Calculated properties

Task: estimate the r2SCAN meta-GGA result for CrAgSe2 in R-3m, rhombohedral.
Answer: hole effective mass in the ab plane 0.80 m0 and hole mass parallel to the c-axis 1.3 m0